* O⁻ production by DEA to gas-phase SOCl2 with SCl2 as the neutral fragment: B2GP-PLYP-D3(BJ)//ωB97X-D3(BJ) (remark: not checked against measurements) thermochemical threshold E_th(0 K) 2.95 eV
* electron-induced heterolysis Nb(NH2)5 → Nb(NH2)4⁺ + NH2⁻ in the gas phase: B2GP-PLYP-D3(BJ)//ωB97X-D3(BJ) (remark: not checked against measurements) thermochemical threshold E_th(0 K) 7.75 eV
* gas-phase dissociative electron attachment e⁻ + SnH2(OMe2) → SnH(OMe2) + H⁻: PBE0-D3(BJ)//ωB97X-D3(BJ) (remark: not checked against measurements) thermochemical threshold E_th(0 K) 2.06 eV
* Cl⁻ production by DEA to gas-phase IrCl3(OH) with IrCl2(OH) as the neutral fragment: CCSD(T)//ωB97X-D3(BJ) (remark: not checked against measurements; a ground state's spin is unsure) thermochemical threshold E_th(0 K) -1.25 eV
* gas-phase dissociative electron attachment e⁻ + EtC≡CEt → CH3CH2CCCH2CH2⁻ + H, parent molecule: 3-hexyne: PBE0-D3(BJ)//ωB97X-D3(BJ) (remark: not checked against measurements) thermochemical threshold E_th(0 K) 4.13 eV
* gas-phase EI fragmentation pathway ZrBr3 + e⁻ → ZrBr2 + Br⁺ + 2e⁻: PBE0-D3(BJ)//ωB97X-D3(BJ) (remark: not checked against measurements) thermochemical threshold E_th(0 K) 16.29 eV
* gas-phase dissociative electron attachment e⁻ + Mg(thd)2 → Mg(thd) + thd⁻, thd: 2,2,6,6-tetramethyl-3,5-heptanedionato: B2GP-PLYP-D3(BJ)//ωB97X-D3(BJ) (remark: not checked against measurements) thermochemical threshold E_th(0 K) 2.76 eV
* gas-phase dissociative ionization e⁻ + MgH(NEtMe) → MgH⁺ + NEtMe + 2 e⁻: ωB97M-V//ωB97X-D3(BJ) (remark: not checked against measurements) thermochemical threshold E_th(0 K) 9.86 eV
* the gas-phase dissociative electron attachment e⁻ + C2H5I → CH2I⁻ + CH3, parent molecule: iodoethane: PBE0-D3(BJ)//ωB97X-D3(BJ) (remark: not checked against measurements) thermochemical threshold E_th(0 K) 2.75 eV
* gas-phase dissociative ionization e⁻ + InMe2(AsH3) → InMe2 + AsH3⁺ + 2 e⁻: CCSD(T)//ωB97X-D3(BJ) (remark: not checked against measurements) thermochemical threshold E_th(0 K) 9.87 eV
* the gas-phase dissociative electron attachment e⁻ + La(NH2)3 → La(NH2)2 + NH2⁻: CCSD(T)//ωB97X-D3(BJ) (remark: not checked against measurements) thermochemical threshold E_th(0 K) 3.27 eV
* the gas-phase dissociative ionization e⁻ + TaH2F2 → TaH2F + F⁺ + 2 e⁻: r2SCAN-D4//ωB97X-D3(BJ) (remark: not checked against measurements) thermochemical threshold E_th(0 K) 24.23 eV